Simulation summary

potassium neodymium tungstate (KNdW2O8) (C2/m, monoclinic), Va_O^0 defect (site 4 of 5), 24-atom simulation cell; PBEsol+SOC (remark: doubtful); net spin moment of the cell: 7.427 μB; largest spin moment on one atom: 2.994 μB; largest orbital moment on one atom, in size: 2.046 μB
As2 Cu3 Fr3 (R-3m, rhombohedral), Sn_As defect, substitution level 1/8; r2SCAN+D3(BJ); net spin moment of the cell: 1 μB; largest spin moment on one atom: 0.132 μB
As1 Cs2 Li4 Sb1 (Pmm2, orthorhombic), Pb_Li defect (next to 1 As, 3 Li and 2 Sb), substitution level 1/16; PBEsol (remark: doubtful); net spin moment of the cell: 0.246 μB; largest spin moment on one atom: 0.032 μB
rhombohedral BFO (R3c, rhombohedral), Pt_Bi defect, substitution level 1/8; r2SCAN; net spin moment of the cell: 1 μB; largest spin moment on one atom: 3.882 μB
Mg1 Mo1 N2 (P63/mmc, hexagonal), Mn_Mg defect, x_Mn = 25%; r2SCAN-L; net spin moment of the cell: 5 μB; largest spin moment on one atom: 4.273 μB
O1-nickel dioxide, Br_O defect, x_Br = 16.7%; optB88-vdW; net spin moment of the cell: 1 μB; largest spin moment on one atom: 0.236 μB
SrLa2P2N6 (P-1), neutral N vacancy (site 3 of 3), 33-atom cell; r2SCAN+D4; net spin moment of the cell: 1 μB; largest spin moment on one atom: 0.126 μB
O5 Y2 Zr1 (C2/c, monoclinic), Va_Y^0 defect, 32-atom simulation cell; PBEsol; net spin moment of the cell: 3 μB; largest spin moment on one atom: 0.808 μB
Al4 As7 Ga4 Sb1 (Cm, monoclinic), Ge_Al defect (site 4 of 4), substitution level 1/8; r2SCAN+rVV10 (remark: doubtful); net spin moment of the cell: 0.111 μB; largest spin moment on one atom: 0.018 μB
Ca3Al3Si2TaO14 (P321), neutral Ca vacancy, 46-atom cell; vdW-DF-cx; net spin moment of the cell: 2 μB; largest spin moment on one atom: 0.418 μB
Cd5 S5 Te1 Zn1 (P3m1, trigonal), Ag_Cd defect (site 3 of 5), substitution level 1/20; SCAN0 (remark: doubtful); net spin moment of the cell: 0.000 μB; largest spin moment on one atom: 0.000 μB
Ba2ZrPdO6 (Fm-3m), V substituting for Zr, 1 in 4; WC (remark: doubtful); net spin moment of the cell: 0.407 μB; largest spin moment on one atom: 0.091 μB